First-principles data

optB88-vdW//rev-vdW-DF2 run on MoF5 adsorbed on Mo(110) precovered with 10.7 O per nm², 1.12 nm² cell (remark: the same calculation in rev-vdW-DF2 missed its lab check on clean surfaces; the layer rearranges into a higher form than its reference, and a lower one may exist; an adsorbed state may be short-lived; it may split as it lands; the layer has a lower arrangement that the search missed) finished: adsorbate binding energy (negative = attractive) = -1.95 eV, E_ads − E_ads(clean surface), positive if weaker = 2.14 eV
RPBE//rev-vdW-DF2 run on acetylacetonate complex Al(acac)(CH3)2 adsorbed on the Al-terminated (10-11) surface of Ni2Al3, acac: acetylacetonate (remark: the same calculation in rev-vdW-DF2 missed its lab check) finished: adsorbate binding energy (negative = attractive) = -0.87 eV, E_f (vs. Al(s), CH4(g), H2O(g), H2(g)) = 4.93 eV
r2SCAN+rVV10//rev-vdW-DF2 run on HCN adsorbed on Ir(111) with an N precoverage of 3.9 nm⁻², A = 1.03 nm² (remark: the same calculation in rev-vdW-DF2 missed its lab check on clean surfaces) finished: adsorbate binding energy (negative = attractive) = -1.22 eV, E_ads − E_ads(clean surface), positive if weaker = 0.44 eV
rev-vdW-DF2//r2SCAN+rVV10 run on MeOH adsorbed on amorphous Si3N4 with 4.3 F and 4.3 NH per nm², adsorbed as the whole molecule, 0.86 per square nanometre (remark: not checked against measurements; one small patch, and a learned potential made the glass; the surface is metastable, as it has a lower form) finished: electronic adsorption energy ΔE_ads, exothermic negative = -0.64 eV
rev-vdW-DF2 run on AlI3 on dmap-precovered Al/Ni-terminated NiAl(110) (2.4 dmap/nm²), 1.64 nm² cell, dmap: 1-dimethylamino-2-propoxide (remark: this method missed its lab check on clean surfaces; it may split as it lands; the layer has a lower arrangement that the search missed) finished: adsorbate binding energy (negative = attractive) = -1.58 eV
rev-vdW-DF2 run on MoO2Br2(ads) on Si-terminated t-MoSi2(112) (H precoverage = 7.3 nm⁻²), A = 1.24 nm² (remark: this method missed its lab check on clean surfaces; the surface itself rearranges; the layer rearranges into a higher form than its reference, and a lower one may exist) finished: adsorbate binding energy (negative = attractive) = -2.90 eV
RPBE-D3//r2SCAN+rVV10 run on SiMe3(NMe2) adsorbed on bare amorphous Al2O3, coverage 0.90 per nm², intact (remark: not checked against measurements; one small patch, and a learned potential made the glass; at best metastable, as a reacted form is lower in r2SCAN+rVV10) finished: electronic adsorption energy ΔE_ads, exothermic negative = -1.76 eV
RPBE//rev-vdW-DF2 run on HCl adsorbed on Rh(211) with an Cl precoverage of 5.6 nm⁻², A = 1.07 nm² (remark: the same calculation in rev-vdW-DF2 missed its lab check on clean surfaces) finished: adsorbate binding energy (negative = attractive) = 0.16 eV
rev-vdW-DF2//r2SCAN+rVV10 run on WF6 adsorbed on InP(100)-(2×2), ending in P dimers with one H each, coverage 0.72 per nm², intact (remark: not checked against measurements) finished: electronic adsorption energy ΔE_ads, exothermic negative = -0.40 eV
HSE06-D3//r2SCAN+rVV10 run on SiH2(NHtBu)2 adsorbed on hydroxylated rutile SnO2(110), with 4.7 terminal OH and 4.7 bridging OH per nm², adsorbed as the whole molecule, 0.58 per square nanometre (remark: not checked against measurements; depends on the slab's thickness; at best metastable, as a reacted form is lower in r2SCAN+rVV10) finished: electronic adsorption energy ΔE_ads, exothermic negative = -0.97 eV
r2SCAN+rVV10//rev-vdW-DF2 run on RuO4 adsorbed on Ru(0001) already carrying 5.9 CH3 adsorbates per square nanometre, A = 1.02 nm² (remark: the same calculation in rev-vdW-DF2 missed its lab check on clean surfaces; an adsorbed state may be short-lived; it may split as it lands) finished: adsorbate binding energy (negative = attractive) = -4.41 eV
optB88-vdW//rev-vdW-DF2 run on SiH2I2/C54-TiSi2(111) (Si termination, CH3 precoverage 10.3 nm⁻²), A = 1.36 nm² (remark: the same calculation in rev-vdW-DF2 missed its lab check on clean surfaces; the surface itself rearranges; the layer rearranges into a lower form than its reference; the layer has a lower arrangement that the search missed; may include a further rebuilding of the surface) finished: adsorbate binding energy (negative = attractive) = -0.60 eV
optB88-vdW//rev-vdW-DF2 run on AlH3(N(CH3)3) adsorbed on Al-terminated RuAl(100) precovered with 2.5 Me-amd per nm², 1.61 nm² cell, Me-amd: N,N'-dimethylacetamidinate (remark: the same calculation in rev-vdW-DF2 missed its lab check on clean surfaces) finished: adsorbate binding energy (negative = attractive) = -1.67 eV
r2SCAN+rVV10//rev-vdW-DF2 run on HCl adsorbed on Si-terminated MnP-structured RhSi(011) (b < a < c) precovered with 8.8 Cl nm⁻², A = 1.58 nm² (remark: the same calculation in rev-vdW-DF2 missed its lab check on clean surfaces) finished: adsorbate binding energy (negative = attractive) = -0.29 eV
rev-vdW-DF2 run on atomic Cl adsorbed on Ru/Si-terminated CsCl-type RuSi(110) precovered with 3.1 Cl per nm², A = 0.97 nm² (remark: this method missed its lab check on clean surfaces) finished: adsorbate binding energy (negative = attractive) = -3.20 eV, E_ads − E_ads(clean surface), positive if weaker = -0.16 eV
optB88-vdW//rev-vdW-DF2 run on CH3* on Al/Rh-terminated RhAl(110) precovered with 3.0 PF3/nm², A = 1.01 nm² (remark: the same calculation in rev-vdW-DF2 missed its lab check on clean surfaces) finished: adsorbate binding energy (negative = attractive) = -1.89 eV, E_ads − E_ads(clean surface), positive if weaker = -0.06 eV